{"compound": "(100)-oriented CoPt8 surface", "space_group": "I4/mmm, no. 139", "system": "12.4 Å thick film", "method": "r²SCAN", "net spin moment [μB per atom]": 0.5}
{"compound": "Ti4P5", "space_group": "I4/m, no. 87", "method": "r²SCAN", "optical reflectance for 589 nm light [%]": 48.45, "optical constant n at 589 nm": 3.463, "extinction coefficient κ (λ = 589 nm)": 2.637, "optical constant n at 193 nm": 1.513, "extinction coefficient κ (λ = 193 nm)": 1.793}
{"compound": "MgWO4", "space_group": "C2/c, no. 15", "method": "r2SCAN+rVV10", "me* [mₑ]": 2.78}
{"compound": "Ba2WO3F4", "space_group": "Cc, no. 9", "system": "hydrogen on the fluorine site (HF) (site 3 of 4), 1 out of 16", "method": "r²SCAN", "remark": "doubtful", "theoretical maximum gap around the Fermi energy [eV]": 2.191}
{"compound": "HfSe2I2", "space_group": "P-1, no. 2", "method": "PET-OMat-S+D3(BJ) (machine-learned potential)", "bulk modulus B [GPa]": 20}
{"compound": "Ba2SnTe3", "space_group": "C2/c", "system": "(001) surface, 18.1 Å film", "method": "WC", "conduction band minimum below the vacuum level [eV]": 2.1}
{"compound": "SrMgHfPt2", "space_group": "I-4m2, no. 119", "system": "gold on the platinum site (AuPt), 1 out of 10", "method": "DFT-LDA", "density of electronic states g(E) within roughly 0.4 eV on either side of the Fermi level [states/eV per atom]": 0.713}
{"compound": "(100)-oriented BaZn2Al5 surface", "space_group": "Immm, no. 71", "system": "10.6 Å thick film", "method": "r2SCAN+D3(BJ)+SOC", "workfunction [eV]": 3.6}
{"compound": "NiTl2PbO6", "space_group": "C2, no. 5", "method": "PBEsol+DMFT", "largest local d moment surviving at long times in the paramagnet [μ_B]": 1.694, "maximum equal-time d-shell moment [μ_B]": 1.803}
{"compound": "α-quartz SiO2", "space_group": "P3221, no. 154", "system": "magnesium on the silicon site (MgSi), 1 out of 9", "method": "PBEsol+SOC", "net spin magnetization integrated over the cell [μ_B]": 2, "largest atomic spin magnetic moment [μ_B]": 0.383, "maximum magnitude of the site-projected orbital moment [μ_B]": 0.002}
{"compound": "Sr2AgGeSi2", "space_group": "Fmmm, no. 69", "system": "neutral oxygen interstitial (O_i), 24-atom cell, μi = μi(pure element)", "method": "GGA-PBEsol", "energy of formation [eV]": -3.3}
{"compound": "IrPt", "space_group": "P4/nmm, no. 129", "method": "GGA-PBEsol", "density of electronic states g(E) within roughly 0.2 eV on either side of the Fermi level [states/eV per atom]": 1.081, "⟨vF⟩ [10⁵ m/s]": 4.585}
{"compound": "(100)-oriented Sr4Sb2N surface", "space_group": "I4/mmm, no. 139", "system": "12.6 Å thick film", "method": "SCAN+rVV10", "remark": "doubtful: it includes the strain energy of another functional's geometry", "specific surface energy [J/m2]": 0.8}
{"compound": "CsYMnBr6", "space_group": "P312", "system": "(11-20) surface, 3.5 Å film", "method": "HSE", "largest atomic spin magnetic moment [μ_B]": 4.527}
{"compound": "ordered Zn0.5Cd0.25Hg0.25Te0.25Se0.75", "space_group": "Cm, no. 8", "method": "GGA-PBEsol", "remark": "doubtful: the gap is so narrow that the bands may be inverted", "hole conductivity effective mass (directional harmonic mean) [mₑ]": 0.083}
{"compound": "Na2LiIrCl6", "space_group": "R3, no. 146", "system": "cadmium on the sodium site (CdNa) (site 1 of 2), 1 out of 8", "method": "GGA-PBEsol", "theoretical maximum gap around the Fermi energy [eV]": 1.387, "theoretical gap between the highest occupied and lowest unoccupied levels [eV]": 0.213}
{"compound": "(001)-oriented ordered Ge0.5Si0.5O2 surface", "space_group": "P21/c, no. 14", "system": "9.4 Å thick film", "method": "GGA-PBEsol", "theoretical minimum direct energy gap [eV]": 2.481}
{"compound": "Cd4HgS3Te2", "space_group": "Cm", "system": "P substituting for Te (site 1 of 2), 1 in 6", "method": "r²SCAN", "a [angstrom]": 7.452, "lattice parameter b [angstrom]": 4.303, "lattice constant c [angstrom]": 17.96, "average distance from the dopant site to its 4 nearest neighbors [angstrom]": 2.495, "relative variation of the volume per atom [%]": -2.366}
{"compound": "ordered Mo0.25W0.75SSe", "space_group": "Pm, no. 6", "method": "rev-vdW-DF2", "formation enthalpy [eV/atom]": -0.8}
{"compound": "2H-NbSe2", "space_group": "P63/mmc", "system": "Al substituting for Nb, 1 in 8", "method": "r2SCAN+D3(BJ)", "remark": "doubtful: the cells may differ in a second way, such as a distortion that only some of them made, so their differences needn't come from the stated change", "density of electronic states g(E) within roughly 0.4 eV on either side of the Fermi level [states/eV per atom]": 0.566}
{"compound": "Sr2Pt4Zn3Al", "space_group": "P-4m2, no. 115", "system": "neutral zinc vacancy (VZn) (4-fold site), 40-atom cell, μi = μi(pure element)", "method": "r²SCAN", "energy of formation [eV]": 1.5}
{"compound": "Hf4RhPd", "space_group": "Cmmm", "method": "HSE", "remark": "doubtful: it includes the strain energy of another functional's geometry", "formation enthalpy [eV/atom]": -0.6}
{"compound": "TaWS3Se", "space_group": "Cm, no. 8", "system": "two-dimensional (2D) nanosheet, 3-layer", "method": "r2SCAN+D3(BJ)", "cleaving energy [J/m2]": 0.5}
{"compound": "BaWO4", "space_group": "C2/c, no. 15", "system": "zinc on the tungsten site (ZnW), 1 out of 4", "method": "GGA-PBEsol", "theoretical gap between the highest occupied and lowest unoccupied levels [eV]": 0.174}
{"compound": "YMn4Si2", "space_group": "Cmmm, no. 65", "method": "HSE", "density of electronic states g(E) within roughly 0.2 eV on either side of the Fermi level [states/eV per atom]": 0.437}
{"compound": "Zr3CuP", "space_group": "Cmcm, no. 63", "method": "PET-OMAD-S (machine-learned potential)", "formation enthalpy [eV/atom]": -0.6}
{"compound": "Na4TcO5", "space_group": "I4, no. 79", "system": "neutral sodium vacancy (VNa), 30-atom supercell", "method": "HSEsol", "density of electronic states g(E) within roughly 0.4 eV on either side of the Fermi level [states/eV per atom]": 0.268}
{"compound": "(101)-oriented V8Ru surface", "space_group": "I4/mmm, no. 139", "system": "8.4 Å thick film", "method": "HISS", "workfunction [eV]": 3.8}
{"compound": "MoB", "space_group": "I41/amd", "method": "r²SCAN", "theoretical energy gap [eV]": 0.0, "observed": "band gap 0 eV (α, metallic, no gap)"}
{"compound": "Mo3ReS4Se4", "space_group": "Pmm2, no. 25", "system": "neutral hydrogen interstitial (H_i), 24-atom cell, μi = μi(pure element)", "method": "MACE-MPA-0 (machine-learned potential)", "remark": "doubtful: it includes the strain energy of another functional's geometry", "energy of formation [eV]": 0.8}
{"compound": "(10-10)-oriented ZrTa2 surface", "space_group": "P63/mmc, no. 194", "system": "9.6 Å thick film", "method": "HSE", "density of electronic states g(E) within roughly 0.2 eV on either side of the Fermi level [states/eV per atom]": 0.933}
{"compound": "Ba2Pt6GaAs", "space_group": "R-3m, no. 166", "system": "neutral platinum vacancy (VPt), 30-atom supercell", "method": "r²SCAN", "density of electronic states g(E) within roughly 0.4 eV on either side of the Fermi level [states/eV per atom]": 0.331}